Calculated properties

We ran HSE06 on r²SCAN geometries on an In atom (with a share of the trapped electrons; neighbours O at 2.09, 2.13, 2.16 and 2.63 Å; nearest metal Zn at 2.65 Å; 3.57 Å from the defect) at interstitial H (charge -1; as a hydroxyl; nearest metals Zn at 2.3 Å, Zn at 2.4 Å, Zn at 2.5 Å, Zn at 2.5 Å and Zn at 2.5 Å) in In-Zn-O in the amorphous phase (In:Zn at. ratio 1:3) (remark: such values missed their lab check, which had only other elements; a learned potential made the glass; it may ionize in a larger cell; metals trap two of the electrons, and in HSE06 such forms are almost never as stable as charge +1) and found that its quadrupole coupling constant C_Q of ¹¹⁵In is -161 MHz and its EFG tensor asymmetry is 0.66. When an In atom (with a share of the trapped electrons; neighbours O at 2.13, 2.18, 2.36, 2.38 and 2.58 Å; nearest metal In at 2.84 Å; 1.78 Å from the defect) at an O vacancy holding one H (charge -1; as H on metal; the missing O was bonded to 2 In and 1 Ga; nearest metals In at 1.8 Å, In at 1.8 Å, Ga at 2.1 Å, In at 3.1 Å and Ga at 3.2 Å) in In-Ga-Zn oxide (amorphous, 4:2:3 metal atomic ratio) is calculated with LAK on r²SCAN geometries (remark: such values missed their lab check, which had only other elements; a learned potential made the glass; it may ionize in a larger cell; metals trap two of the electrons, and in HSE06 such forms are almost never as stable as charge +1), the quadrupole coupling constant C_Q of ¹¹⁵In is 234 MHz and the EFG tensor asymmetry is 0.59. We ran LAK on r²SCAN geometries on an In atom (with a share of the trapped electrons; neighbours O at 2.11, 2.18 and 2.25 Å; nearest metal In at 2.89 Å; 4.06 Å from the defect) at interstitial H (charge -1; as a hydroxyl; nearest metals Zn at 2.4 Å, In at 2.5 Å, Zn at 2.7 Å, In at 2.9 Å and In at 3.0 Å) in amorphous In-Ga-Zn oxide (In:Ga:Zn = 2:1:2) (remark: such values missed their lab check, which had only other elements; a learned potential made the glass; it may ionize in a larger cell; metals trap two of the electrons, and in HSE06 such forms are almost never as stable as charge +1) and found that its quadrupole coupling constant C_Q of ¹¹⁵In is -331 MHz and its EFG tensor asymmetry is 0.71. When an In atom (with a share of the trapped electrons; neighbours O at 2.14, 2.15, 2.19 and 2.43 Å; nearest metal Zn at 2.61 Å; 1.64 Å from the defect) at an O vacancy (charge 0; the missing O was bonded to 1 In and 3 Zn; nearest metals Zn at 1.6 Å, In at 1.6 Å, Zn at 2.2 Å, Zn at 2.8 Å and In at 3.3 Å) in In-Zn-O in the amorphous phase (In:Zn at. ratio 1:2) is calculated with HSE06 on r²SCAN geometries (remark: such values missed their lab check, which had only other elements; a learned potential made the glass; it may ionize in a larger cell), the quadrupole coupling constant C_Q of ¹¹⁵In is -254 MHz and the EFG tensor asymmetry is 0.55. We ran r2SCAN on an In atom (bonded to 5 O at 2.05 to 2.36 Å) in In-Ga-Zn oxide (amorphous, 2:1:1 metal atomic ratio) (quenched sample no. 8, free of defects) (remark: such values missed their lab check, which had only other elements; a learned potential made the glass) and found that its quadrupole coupling constant C_Q of ¹¹⁵In is 185 MHz and its EFG tensor asymmetry is 0.56. When an In atom (bonded to 6 O; 2.97 Å from the defect) at interstitial H (charge +1; as a hydroxyl; nearest metals Zn at 2.4 Å, In at 2.5 Å, In at 2.6 Å, In at 2.7 Å and In at 3.0 Å) in In-Ga-Zn oxide (amorphous, 5:1:6 metal atomic ratio) is calculated with r2SCAN (remark: such values missed their lab check, which had only other elements; a learned potential made the glass; the structure isn't a minimum in HSE06), the quadrupole coupling constant C_Q of ¹¹⁵In is 194 MHz and the EFG tensor asymmetry is 0.75. When an In atom (bonded to 6 O; to 5 O without the defect; 2.83 Å from the defect) at an O vacancy holding one H (charge +1; as H on metal; the missing O was bonded to 4 In; nearest metals In at 1.9 Å, In at 2.4 Å, In at 2.4 Å, In at 2.8 Å and Zn at 3.5 Å) in In-Zn-O in the amorphous phase (In:Zn at. ratio 2:1) is calculated with HSE06 on r²SCAN geometries (remark: such values missed their lab check, which had only other elements; a learned potential made the glass), the quadrupole coupling constant C_Q of ¹¹⁵In is 393 MHz. We ran LAK on r²SCAN geometries on an In atom (with a share of the trapped electrons; neighbours O at 2.13, 2.18, 2.21 and 2.23 Å; nearest metal In at 2.81 Å; 3.61 Å from the defect) at an O vacancy holding one H (charge -1; as H on metal; the missing O was bonded to 4 In; nearest metals In at 2.0 Å, In at 2.3 Å, In at 2.3 Å, In at 2.3 Å and In at 3.6 Å) in In-Ga-O in the amorphous phase (In:Ga at. ratio 3:1) (remark: such values missed their lab check, which had only other elements; a learned potential made the glass; it may ionize in a larger cell; metals trap two of the electrons, and in HSE06 such forms are almost never as stable as charge +1; the sign means little, as η is near 1) and found that its quadrupole coupling constant C_Q of ¹¹⁵In is 115 MHz and its EFG tensor asymmetry is 0.91. When an In atom (bonded to 5 O; 3.83 Å from the defect) at an O vacancy (charge +2; the missing O was bonded to 4 In; nearest metals In at 2.1 Å, In at 2.4 Å, In at 2.6 Å, In at 3.1 Å and In at 3.1 Å) in In-Zn-O in the amorphous phase (In:Zn at. ratio 5:1) is calculated with HSE06 on r²SCAN geometries (remark: such values missed their lab check, which had only other elements; a learned potential made the glass; the sign means little, as η is near 1), the quadrupole coupling constant C_Q of ¹¹⁵In is -216 MHz. When an In atom (bonded to 6 O; 3.51 Å from the defect) at an O vacancy holding one H (charge +1; as H on metal; the missing O was bonded to 4 In; nearest metals In at 2.3 Å, In at 2.4 Å, In at 2.5 Å, In at 2.6 Å and In at 3.5 Å) in amorphous In2O3 is calculated with HSE06 on r²SCAN geometries (remark: such values missed their lab check, which had only other elements; a learned potential made the glass), the quadrupole coupling constant C_Q of ¹¹⁵In is -175 MHz. We ran r2SCAN on an In atom (bonded to 6 O at 2.09 to 2.36 Å) (the lower in coupling of 2 such) in In-Ga-Zn oxide (amorphous, 3:2:1 metal atomic ratio) (quenched sample no. 5, free of defects) (remark: such values missed their lab check, which had only other elements; a learned potential made the glass) and found that its quadrupole coupling constant C_Q of ¹¹⁵In is -248 MHz and its EFG tensor asymmetry is 0.19. When an In atom (bonded to 6 O; 2.62 Å from the defect) at interstitial H (charge +1; as a hydroxyl; nearest metals Zn at 2.5 Å, Zn at 2.5 Å, In at 2.6 Å, In at 2.7 Å and In at 2.8 Å) in In-Ga-Zn oxide (amorphous, 1:3:2 metal atomic ratio) is calculated with LAK on r²SCAN geometries (remark: such values missed their lab check, which had only other elements; a learned potential made the glass; the sign means little, as η is near 1), the quadrupole coupling constant C_Q of ¹¹⁵In is -142 MHz. We ran HSE06 on r²SCAN geometries on an In atom (neighbours O at 2.03, 2.24, 2.28, 2.33 and 2.33 Å; H at 1.86 Å; nearest metal Ga at 3.15 Å; 1.86 Å from the defect) at interstitial H (charge -1; as H on metal; nearest metals In at 1.9 Å, In at 1.9 Å, Ga at 3.2 Å, Ga at 3.3 Å and Ga at 3.3 Å) in In-Ga-Zn oxide (amorphous, 3:1:1 metal atomic ratio) (remark: such values missed their lab check, which had only other elements; a learned potential made the glass; usually not the lowest form at this charge) and found that its quadrupole coupling constant C_Q of ¹¹⁵In is -260 MHz and its EFG tensor asymmetry is 0.77. We ran r2SCAN on an In atom (bonded to 6 O at 2.10 to 2.56 Å) in In-Ga-O in the amorphous phase (In:Ga at. ratio 2:1) (quenched sample no. 7, free of defects) (remark: such values missed their lab check, which had only other elements; a learned potential made the glass; the sign means little, as η is near 1) and found that its quadrupole coupling constant C_Q of ¹¹⁵In is 221 MHz and its EFG tensor asymmetry is 0.92. We ran HSE06 on r²SCAN geometries on an In atom (bonded to 4 O; to 5 O without the defect; 2.44 Å from the defect) at an O vacancy holding one H (charge +1; as H on metal; the missing O was bonded to 1 In and 2 Ga; nearest metals Ga at 1.9 Å, Ga at 1.9 Å, In at 2.4 Å, In at 3.4 Å and Ga at 3.5 Å) in amorphous In-Ga oxide (In:Ga = 1:1) (remark: such values missed their lab check, which had only other elements; a learned potential made the glass) and found that its quadrupole coupling constant C_Q of ¹¹⁵In is -282 MHz. When an In atom (bonded to 4 O; 3.59 Å from the defect) at an O vacancy holding one H (charge +1; as H on metal; the missing O was bonded to 3 In; nearest metals In at 2.1 Å, In at 2.2 Å, In at 2.6 Å, Ga at 2.7 Å and Ga at 3.2 Å) in In-Ga-Zn oxide (amorphous, 2:1:3 metal atomic ratio) is calculated with LAK on r²SCAN geometries (remark: such values missed their lab check, which had only other elements; a learned potential made the glass), the quadrupole coupling constant C_Q of ¹¹⁵In is -130 MHz. We ran HSE06 on r²SCAN geometries on an In atom (bonded to 5 O at 2.06 to 2.30 Å) in amorphous In-Ga-Zn oxide (In:Ga:Zn = 1:2:1) (defect-free, quenched sample 7) (remark: such values missed their lab check, which had only other elements; a learned potential made the glass) and found that its quadrupole coupling constant C_Q of ¹¹⁵In is 246 MHz. When an In atom (bonded to 5 O; 3.17 Å from the defect) at an O vacancy (charge 0; the missing O was bonded to 1 In and 2 Ga; nearest metals Ga at 1.5 Å, In at 1.9 Å, Ga at 2.4 Å, In at 3.2 Å and Ga at 3.6 Å) in In-Ga-O in the amorphous phase (In:Ga at. ratio 1:2) is calculated with LAK on r²SCAN geometries (remark: such values missed their lab check, which had only other elements; a learned potential made the glass), the quadrupole coupling constant C_Q of ¹¹⁵In is -269 MHz. When an In atom (bonded to 6 O at 2.08 to 2.28 Å) in In-Ga-Zn oxide (amorphous, 2:3:1 metal atomic ratio) (quenched sample no. 4, free of defects) is calculated with r2SCAN (remark: such values missed their lab check, which had only other elements; a learned potential made the glass), the quadrupole coupling constant C_Q of ¹¹⁵In is 212 MHz and the EFG tensor asymmetry is 0.48. We ran r2SCAN on an In atom (bonded to 6 O; 3.99 Å from the defect) at interstitial H (charge -1; as H on metal; nearest metals In at 1.9 Å, In at 2.2 Å, Ga at 2.9 Å, Zn at 2.9 Å and In at 3.1 Å) in In-Ga-Zn oxide (amorphous, 10:1:1 metal atomic ratio) (remark: such values missed their lab check, which had only other elements; a learned potential made the glass; usually not the lowest form at this charge) and found that its quadrupole coupling constant C_Q of ¹¹⁵In is -155 MHz and its EFG tensor asymmetry is 0.25. When an In atom (bonded to 5 O at 2.03 to 2.33 Å) in In-Ga-Zn oxide (amorphous, 5:1:3 metal atomic ratio) (quenched sample no. 5, free of defects) is calculated with r2SCAN (remark: such values missed their lab check, which had only other elements; a learned potential made the glass), the quadrupole coupling constant C_Q of ¹¹⁵In is 245 MHz and the EFG tensor asymmetry is 0.30. We ran r2SCAN on an In atom (bonded to 5 O; 2.87 Å from the defect) at an O vacancy holding two H (charge 0; as two H on metals; the missing O was bonded to 3 In and 1 Zn; nearest metals Zn at 2.3 Å, In at 2.3 Å, In at 2.4 Å, In at 2.5 Å and In at 3.0 Å) in In-Ga-Zn oxide (amorphous, 1:3:6 metal atomic ratio) (remark: such values missed their lab check, which had only other elements; a learned potential made the glass) and found that its quadrupole coupling constant C_Q of ¹¹⁵In is 143 MHz and its EFG tensor asymmetry is 0.71. When an In atom (bonded to 6 O; 3.56 Å from the defect) at an O vacancy (charge +2; the missing O was bonded to 3 In and 2 Zn; nearest metals In at 2.3 Å, Zn at 2.5 Å, In at 2.5 Å, Zn at 2.5 Å and In at 2.6 Å) in In-Ga-Zn oxide (amorphous, 4:1:1 metal atomic ratio) is calculated with HSE06 on r²SCAN geometries (remark: such values missed their lab check, which had only other elements; a learned potential made the glass; includes a lasting rearrangement of the glass), the quadrupole coupling constant C_Q of ¹¹⁵In is 93 MHz. We ran r2SCAN on an In atom (bonded to 6 O at 2.07 to 2.42 Å) in In-Zn-O in the amorphous phase (In:Zn at. ratio 1:5) (quenched sample no. 5, free of defects) (remark: such values missed their lab check, which had only other elements; a learned potential made the glass) and found that its quadrupole coupling constant C_Q of ¹¹⁵In is -294 MHz and its EFG tensor asymmetry is 0.51.